Calculated properties

AgCu<sub>2</sub>Al<sub>2</sub> [P4/mbm, No. 127] was studied in LDA, where its density of states within about 0.2 eV of the Fermi energy equals 0.267 states/eV per atom.
the CoPd<sub>3</sub>Ni<sub>4</sub> (100) surface [I4/mmm, No. 139] (7.4 Å thick) was studied in HISS (remark: doubtful: the cells may be in different spin or electronic states, so their differences needn't come from the stated change), where its density of states within about 0.2 eV of the Fermi energy equals 0.244 states/eV per atom, its DOS spin polarization near E<sub>F</sub> equals -9.77 % and its max. atomic spin moment m<sub>s</sub> equals 1.950 μ_B.
Within WC, the L21 ScCu<sub>2</sub>Ga (110) surface (10.8 Å thick) is found to have a density of states within about 0.2 eV of the Fermi energy of 0.507 states/eV per atom.
A (001) thin film of SrNi<sub>4</sub>P<sub>2</sub> (thickness ≈ 9 Å, indices referred to the ordered cell, Ba substituted for the outermost Sr) was studied in r²SCAN, where its density of states within about 0.2 eV of the Fermi energy equals 0.836 states/eV per atom.
Within r²SCAN-L, Mg<sub>2</sub>Sc<sub>2</sub>Pd [I4/mmm, No. 139] is found to have a density of states within about 0.2 eV of the Fermi energy of 0.621 states/eV per atom.
SrZnIn<sub>2</sub>Sn [I4mm, No. 107] was studied in r²SCAN, where its density of states within about 0.2 eV of the Fermi energy equals 0.225 states/eV per atom.
the La<sub>4</sub>Cu<sub>2</sub>O (100) surface [I4/mmm, No. 139] (7.4 Å thick) was studied in HISS, where its density of states within about 0.2 eV of the Fermi energy equals 0.791 states/eV per atom.
Within r²SCAN+rVV10, Zr<sub>2</sub>CoGa [P2<sub>1</sub>/m, No. 11] is found to have a density of states within about 0.2 eV of the Fermi energy of 0.700 states/eV per atom.
the ordered NbW<sub>0.5</sub>Mo<sub>0.5</sub> (110) surface [P4/mmm, No. 123] (6.8 Å thick) was studied in r²SCAN+rVV10, where its density of states within about 0.2 eV of the Fermi energy equals 1.008 states/eV per atom.
Within r²SCAN+rVV10, the TiNi<sub>5</sub>Cu<sub>2</sub> (100) surface [I4/mmm, No. 139] (3.6 Å thick) is found to have a density of states within about 0.2 eV of the Fermi energy of 0.997 states/eV per atom.
Within PBEsol, the InSnSe<sub>3</sub> (001) surface [P-1, No. 2] (14.4 Å thick) is found to have a density of states within about 0.2 eV of the Fermi energy of 0.287 states/eV per atom.
Within vdW-DF3-opt1, Y<sub>2</sub>ScGe<sub>2</sub> [P4/mbm, No. 127] is found to have a density of states within about 0.2 eV of the Fermi energy of 0.795 states/eV per atom.
BaPt2Ga2 [P4/nmm] was studied in r²SCAN+D3(BJ)+SOC, where its density of states within about 0.2 eV of the Fermi energy equals 0.558 states/eV per atom.
Within r²SCAN, a (101) thin film of Nb<sub>5</sub>Ga<sub>3</sub> (around 11 angstroms thick, outermost niobium swapped out for tantalum) is found to have a density of states within about 0.2 eV of the Fermi energy of 0.814 states/eV per atom.
the Zr<sub>4</sub>CuSe<sub>4</sub>S<sub>4</sub> (001) surface [F-43m, No. 216] (15.6 Å thick) was studied in HSE06, where its density of states within about 0.2 eV of the Fermi energy equals 0.206 states/eV per atom.
RuB [I4<sub>1</sub>md, No. 109] was studied in rMS-RPBEl, where its density of states within about 0.2 eV of the Fermi energy equals 0.619 states/eV per atom and its mean Fermi velocity ⟨v<sub>F</sub>⟩ equals 3.185 10⁵ m/s.
Within MS0, the TiNbCAs (11-20) surface [P-3m1, No. 164] (8.1 Å thick) is found to have a density of states within about 0.2 eV of the Fermi energy of 0.335 states/eV per atom.
MgIr<sub>2</sub>In [Fm-3m, No. 225] was studied in HSE06, where its density of states within about 0.2 eV of the Fermi energy equals 0.220 states/eV per atom and its mean Fermi velocity ⟨v<sub>F</sub>⟩ equals 11.57 10⁵ m/s.
BaRh<sub>2</sub>GeP [I4mm, No. 107] was studied in PBEsol, where its density of states within about 0.2 eV of the Fermi energy equals 0.415 states/eV per atom, its Hill-averaged shear modulus G<sub>H</sub> equals 48.91 GPa, its VRH Young's modulus equals 123.2 GPa, its elastic stiffness constant C<sub>11</sub> equals 178.9 GPa, its elastic stiffness constant C<sub>12</sub> equals 76.34 GPa and its elastic stiffness constant C<sub>13</sub> equals 52.86 GPa.
the Pt<sub>3</sub>Ga (101) surface [I4/mcm, No. 140] (9.0 Å thick) was studied in r²SCAN+SOC, where its density of states within about 0.2 eV of the Fermi energy equals 0.689 states/eV per atom.
The (001) surface of NiFe [I41/amd] (12.4 Å film) was studied in HSE12s (remark: doubtful), where its density of states within about 0.2 eV of the Fermi energy equals 0.228 states/eV per atom and its DOS spin polarization near E<sub>F</sub> equals -17.01 %.
ScCuB [Cmcm, No. 63] was studied in PBEsol, where its density of states within about 0.2 eV of the Fermi energy equals 0.361 states/eV per atom, its Hill-averaged shear modulus G<sub>H</sub> equals 93.59 GPa, its VRH Young's modulus equals 230.9 GPa, its ν<sub>H</sub> equals 0.234, its longitudinal acoustic velocity (polycrystalline average) equals 7.056 km s⁻¹ and its transverse elastic wave velocity in the polycrystal equals 4.159 km s⁻¹.
ordered Ga<sub>0.8</sub>Al<sub>0.2</sub>P<sub>0.2</sub>Sb<sub>0.8</sub> [R3m, No. 160] was studied in PBEsol, where its density of states within about 0.2 eV of the Fermi energy equals 0.039 states/eV per atom, its Hill-averaged shear modulus G<sub>H</sub> equals 31.50 GPa, its VRH Young's modulus equals 79.54 GPa, its elastic stiffness constant C<sub>11</sub> equals 100.9 GPa, its elastic stiffness constant C<sub>12</sub> equals 35.64 GPa and its elastic stiffness constant C<sub>13</sub> equals 29.17 GPa.
Within PBEsol, a (001) film of Pd2Au4In3 (about 8 Å thick (on the ordered crystal's own axes), with Ga for the outermost In) is found to have a density of states within about 0.2 eV of the Fermi energy of 0.329 states/eV per atom.
The (11-20) surface of YCuSi [P63/mmc] (6.1 Å film) was studied in HSE06, where its density of states within about 0.2 eV of the Fermi energy equals 0.526 states/eV per atom.
Within HSE06, the Zr<sub>2</sub>NiP<sub>2</sub> (10-10) surface [P6<sub>3</sub>/mmc, No. 194] (9.7 Å thick) is found to have a density of states within about 0.2 eV of the Fermi energy of 0.327 states/eV per atom.
the MnP-type PtSi (110) surface (9.1 Å thick) was studied in r²SCAN, where its density of states within about 0.2 eV of the Fermi energy equals 0.302 states/eV per atom.
Within LDA+SOC, a (0001) thin film of AuCu<sub>2</sub>Sn<sub>4</sub> (thickness ≈ 9 Å, indices referred to the ordered cell, In substituted for the outermost Sn) is found to have a density of states within about 0.2 eV of the Fermi energy of 0.481 states/eV per atom.
Within WC, the (110) surface of Mg2Rh [I4/mmm] (11.2 Å film) (remark: doubtful) is found to have a density of states within about 0.2 eV of the Fermi energy of 0.466 states/eV per atom.
Within r²SCAN, PtAg2Cu3 [Pmmm] is found to have a density of states within about 0.2 eV of the Fermi energy of 0.289 states/eV per atom.
Within r²SCAN+SOC, the ordered Zr<sub>0.8</sub>Ti<sub>0.2</sub>N (110) surface [I4/m, No. 87] (20.1 Å thick) is found to have a density of states within about 0.2 eV of the Fermi energy of 0.413 states/eV per atom.
the MgTbNi (001) surface [Cmcm, No. 63] (9.8 Å thick) was studied in PBEsol, where its density of states within about 0.2 eV of the Fermi energy equals 2.923 states/eV per atom, its DOS spin polarization near E<sub>F</sub> equals -72.91 % and its max. atomic spin moment m<sub>s</sub> equals 5.898 μ_B.